{"compound": "ordered Mg0.5Cd0.25Zn0.25Te", "space_group": "Cm, monoclinic", "system": "Cd_{Zn} (q = 0), pure-element reservoirs, 32-atom supercell", "method": "PBEsol", "formation energy [eV]": -0.02}